Computed values

Formula & Symmetry & Method & Result \\
\hline
Ba$_{2}$Cd$_{2}$As$_{2}$O & P6$_{3}$/mmc & r2SCAN+rVV10 & occupation n_5p per Ba atom 5.9; barycentre of the filled part of the Ba 5p band referenced to the valence band edge E$_{v}$ -12.76 eV; occupation n_4d per Cd atom 10; barycentre of the filled part of the Cd 4d band referenced to the valence band edge E$_{v}$ -8.53 eV; occupation n_4s per As atom 1.8; barycentre of the filled part of the As 4s band referenced to the valence band edge E$_{v}$ -10.04 eV \\
Hf5ZrIn6 & Immm & r2SCAN meta-GGA & occupation n_5d per Hf atom 3.1; barycentre of the filled part of the Hf 5d band referenced to the Fermi energy -1.77 eV; occupation n_4d per Zr atom 3.2; barycentre of the filled part of the Zr 4d band referenced to the Fermi energy -1.63 eV; occupation n_5s per In atom 1.0; barycentre of the filled part of the In 5s band referenced to the Fermi energy -6.34 eV \\
Ca$_{4}$ZrTi$_{3}$Ge$_{4}$O$_{20}$ & P-1 & r2SCAN meta-GGA & occupation n_4d per Zr atom 1.7; barycentre of the filled part of the Zr 4d band referenced to the valence band edge E$_{v}$ -3.05 eV; occupation n_3d per Ti atom 1.9; barycentre of the filled part of the Ti 3d band referenced to the valence band edge E$_{v}$ -2.93 eV; occupation n_4s per Ge atom 0.5; barycentre of the filled part of the Ge 4s band referenced to the valence band edge E$_{v}$ -6.81 eV \\
Ti$_{2}$NbIn & P4/mmm & r2SCAN meta-GGA & occupation n_5p per In atom 2.5; barycentre of the filled part of the In 5p band referenced to the Fermi energy -2.47 eV \\
RbNaHfCl$_{6}$ & P-31c & r2SCAN+rVV10 & occupation n_4p per Rb atom 6.0; barycentre of the filled part of the Rb 4p band referenced to the valence band edge E$_{v}$ -8.09 eV; occupation n_5d per Hf atom 2.4; occupation n_3p per Cl atom 5.5; barycentre of the filled part of the Cl 3p band referenced to the valence band edge E$_{v}$ -1.07 eV \\
CdNiSnO$_{4}$ & Imma & r2SCAN+U & occupation n_4d per Cd atom 9.9; barycentre of the filled part of the Cd 4d band referenced to the valence band edge E$_{v}$ -7.04 eV; occupation n_3d per Ni atom 8.2; barycentre of the filled part of the Ni 3d band referenced to the valence band edge E$_{v}$ -2.66 eV; occupation n_5s per Sn atom 0.7; barycentre of the filled part of the Sn 5s band referenced to the valence band edge E$_{v}$ -6.96 eV \\
Ba$_{2}$Ag$_{3}$AuBi$_{4}$ & P-4m2 & r2SCAN+rVV10 & occupation n_6s per Bi atom 1.9; barycentre of the filled part of the Bi 6s band referenced to the Fermi energy -11.04 eV; occupation n_6p per Bi atom 4.0; barycentre of the filled part of the Bi 6p band referenced to the Fermi energy -2.64 eV \\
Ag$_{2}$Ti$_{2}$P$_{2}$S$_{11}$ & Pnma & r2SCAN+rVV10 & occupation n_4d per Ag atom 9.9; barycentre of the filled part of the Ag 4d band referenced to the valence band edge E$_{v}$ -2.99 eV; occupation n_3d per Ti atom 2.7; barycentre of the filled part of the Ti 3d band referenced to the valence band edge E$_{v}$ -2.87 eV; occupation n_3p per P atom 2.8; occupation n_3p per S atom 4.5 \\
C$_{12}$H$_{9}$Ag$_{3}$As$_{2}$N$_{2}$O$_{12}$ & P-1 & r2SCAN+rVV10 & occupation n_1s per H atom 0.5; barycentre of the filled part of the H 1s band referenced to the valence band edge E$_{v}$ -7.19 eV \\
Au$_{4}$Zn$_{8}$Ga & Pmm2 & r2SCAN meta-GGA & occupation n_5d per Au atom 9.7; barycentre of the filled part of the Au 5d band referenced to the Fermi energy -5.13 eV; occupation n_3d per Zn atom 10; barycentre of the filled part of the Zn 3d band referenced to the Fermi energy -7.75 eV; occupation n_4s per Ga atom 1.4; barycentre of the filled part of the Ga 4s band referenced to the Fermi energy -6.59 eV \\
Li$_{2}$MnN$_{2}$ & P-3m1 & r2SCAN meta-GGA & occupation n_3d per Mn atom 5.0; barycentre of the filled part of the Mn 3d band referenced to the valence band edge E$_{v}$ -3.29 eV; occupation n_2p per N atom 4.5; barycentre of the filled part of the N 2p band referenced to the valence band edge E$_{v}$ -3.00 eV \\
MgTeO$_{3}$ & Pnma & r2SCAN meta-GGA & occupation n_5s per Te atom 1.4; barycentre of the filled part of the Te 5s band referenced to the valence band edge E$_{v}$ -7.96 eV; occupation n_5p per Te atom 1.9; barycentre of the filled part of the Te 5p band referenced to the valence band edge E$_{v}$ -4.65 eV; occupation n_2p per O atom 5.2; barycentre of the filled part of the O 2p band referenced to the valence band edge E$_{v}$ -3.10 eV \\
Y3Rh5Ga2 & P4/mbm & r2SCAN meta-GGA & occupation n_4p per Ga atom 2.1; barycentre of the filled part of the Ga 4p band referenced to the Fermi energy -3.43 eV \\
MnFeZnGa & I-4m2 & r2SCAN meta-GGA & occupation n_3d per Mn atom 5.8; barycentre of the filled part of the Mn 3d band referenced to the Fermi energy -2.55 eV; occupation n_3d per Fe atom 6.9; barycentre of the filled part of the Fe 3d band referenced to the Fermi energy -2.23 eV; occupation n_3d per Zn atom 9.9; barycentre of the filled part of the Zn 3d band referenced to the Fermi energy -7.67 eV \\
La2MoO5 & P4/m & r2SCAN+U & occupation n_5d per La atom 1.1; barycentre of the filled part of the La 5d band referenced to the valence band edge E$_{v}$ -3.90 eV; occupation n_4f per La atom 0.2; barycentre of the filled part of the La 4f band referenced to the valence band edge E$_{v}$ -2.92 eV; occupation n_4d per Mo atom 3.8; barycentre of the filled part of the Mo 4d band referenced to the valence band edge E$_{v}$ -4.12 eV \\
V6IrGa & Amm2 & r2SCAN meta-GGA & occupation n_3d per V atom 4.0; barycentre of the filled part of the V 3d band referenced to the Fermi energy -1.68 eV; occupation n_5d per Ir atom 7.8; barycentre of the filled part of the Ir 5d band referenced to the Fermi energy -4.13 eV; occupation n_4s per Ga atom 1.2; barycentre of the filled part of the Ga 4s band referenced to the Fermi energy -7.57 eV \\
Cs$_{2}$Cu$_{2}$HgCl$_{6}$ & C2/m & r2SCAN+rVV10 & occupation n_5p per Cs atom 6.0; barycentre of the filled part of the Cs 5p band referenced to the valence band edge E$_{v}$ -7.92 eV; occupation n_3d per Cu atom 9.8; barycentre of the filled part of the Cu 3d band referenced to the valence band edge E$_{v}$ -1.10 eV; occupation n_5d per Hg atom 10; barycentre of the filled part of the Hg 5d band referenced to the valence band edge E$_{v}$ -6.69 eV \\
Ca$_{2}$MgAl$_{2}$Si$_{3}$O$_{12}$ & P1 & r2SCAN meta-GGA & occupation n_3p per Al atom 0.7; barycentre of the filled part of the Al 3p band referenced to the valence band edge E$_{v}$ -3.54 eV; occupation n_3p per Si atom 0.9; barycentre of the filled part of the Si 3p band referenced to the valence band edge E$_{v}$ -4.47 eV; occupation n_2p per O atom 5.2; barycentre of the filled part of the O 2p band referenced to the valence band edge E$_{v}$ -2.48 eV \\
RbOsOCl$_{4}$ & C2/m & r2SCAN+rVV10 & occupation n_3p per Cl atom 5.4; barycentre of the filled part of the Cl 3p band referenced to the valence band edge E$_{v}$ -2.67 eV \\
Na3ZrV2Se6 & C2/m & r2SCAN meta-GGA & occupation n_4d per Zr atom 2.6; occupation n_3d per V atom 3.7; barycentre of the filled part of the V 3d band referenced to the valence band edge E$_{v}$ -1.35 eV; occupation n_4p per Se atom 4.9; barycentre of the filled part of the Se 4p band referenced to the valence band edge E$_{v}$ -2.91 eV \\
Cu2InGeTe4 & I-42m & r2SCAN+rVV10 & occupation n_3d per Cu atom 9.8; barycentre of the filled part of the Cu 3d band referenced to the Fermi energy -2.82 eV; occupation n_5s per In atom 1.2; barycentre of the filled part of the In 5s band referenced to the Fermi energy -6.77 eV; occupation n_5p per In atom 1.7; occupation n_4s per Ge atom 1.7 \\
Rb2TlAlCl6 & P21/c & r2SCAN+rVV10 & occupation n_4p per Rb atom 6.0; barycentre of the filled part of the Rb 4p band referenced to the valence band edge E$_{v}$ -9.09 eV; occupation n_6s per Tl atom 1.9; barycentre of the filled part of the Tl 6s band referenced to the valence band edge E$_{v}$ -2.81 eV; occupation n_6p per Tl atom 0.8; occupation n_3p per Al atom 1.6 \\
Na$_{3}$NpGe$_{2}$Te$_{6}$ & C2/m & r2SCAN+rVV10 & occupation n_5s per Te atom 1.7; barycentre of the filled part of the Te 5s band referenced to the Fermi energy -10.49 eV; occupation n_5p per Te atom 4.5; barycentre of the filled part of the Te 5p band referenced to the Fermi energy -1.87 eV \\
Hf$_{2}$Pd$_{2}$InSb & I-42d & r2SCAN meta-GGA & occupation n_5p per In atom 2.6; barycentre of the filled part of the In 5p band referenced to the valence band edge E$_{v}$ -2.17 eV; occupation n_5s per Sb atom 1.5; barycentre of the filled part of the Sb 5s band referenced to the valence band edge E$_{v}$ -10.26 eV; occupation n_5p per Sb atom 3.6; barycentre of the filled part of the Sb 5p band referenced to the valence band edge E$_{v}$ -3.64 eV \\
CsNi$_{2}$S$_{3}$ & P-3m1 & r2SCAN meta-GGA & occupation n_5p per Cs atom 6.0; barycentre of the filled part of the Cs 5p band referenced to the valence band edge E$_{v}$ -8.83 eV; occupation n_3d per Ni atom 8.7; barycentre of the filled part of the Ni 3d band referenced to the valence band edge E$_{v}$ -1.53 eV; occupation n_3p per S atom 4.7; barycentre of the filled part of the S 3p band referenced to the valence band edge E$_{v}$ -3.24 eV \\
BaPt(CN)$_{4}$·4H$_{2}$O & C2/c & r2SCAN+rVV10 & occupation n_5p per Ba atom 6.0; barycentre of the filled part of the Ba 5p band referenced to the valence band edge E$_{v}$ -11.90 eV; occupation n_5d per Pt atom 8.5; barycentre of the filled part of the Pt 5d band referenced to the valence band edge E$_{v}$ -3.98 eV; occupation n_2p per C atom 2.5; barycentre of the filled part of the C 2p band referenced to the valence band edge E$_{v}$ -4.90 eV \\
TlInSiS$_{4}$ & Pnma & r2SCAN+rVV10 & occupation n_3p per Si atom 2.2; occupation n_3p per S atom 4.6; barycentre of the filled part of the S 3p band referenced to the valence band edge E$_{v}$ -2.12 eV \\
C$_{16}$H$_{14}$Cl$_{2}$N$_{2}$O$_{2}$ & P-1 & r2SCAN+rVV10 & occupation n_2p per N atom 3.3; barycentre of the filled part of the N 2p band referenced to the valence band edge E$_{v}$ -4.52 eV; occupation n_3p per Cl atom 5.1; barycentre of the filled part of the Cl 3p band referenced to the valence band edge E$_{v}$ -3.37 eV \\
Cs$_{2}$VW$_{3}$O$_{12}$ & R-3m & r2SCAN+U & occupation n_2p per O atom 4.9; barycentre of the filled part of the O 2p band referenced to the valence band edge E$_{v}$ -4.09 eV \\
Sc$_{4}$AuC$_{2}$S & P-6m2 & r2SCAN meta-GGA & occupation n_3d per Sc atom 1.7; barycentre of the filled part of the Sc 3d band referenced to the Fermi energy -2.86 eV; occupation n_5d per Au atom 9.7; barycentre of the filled part of the Au 5d band referenced to the Fermi energy -4.98 eV; occupation n_2p per C atom 3.5; barycentre of the filled part of the C 2p band referenced to the Fermi energy -2.14 eV \\
CaMgAg$_{2}$ & P4/mmm & r2SCAN meta-GGA & occupation n_4d per Ag atom 9.9; barycentre of the filled part of the Ag 4d band referenced to the Fermi energy -5.16 eV \\
RbKTl$_{2}$I$_{4}$ & P2/m & r2SCAN+rVV10 & occupation n_4p per Rb atom 6.0; barycentre of the filled part of the Rb 4p band referenced to the valence band edge E$_{v}$ -9.90 eV; occupation n_3p per K atom 6.0; barycentre of the filled part of the K 3p band referenced to the valence band edge E$_{v}$ -12.91 eV; occupation n_6s per Tl atom 2.0; barycentre of the filled part of the Tl 6s band referenced to the valence band edge E$_{v}$ -3.72 eV \\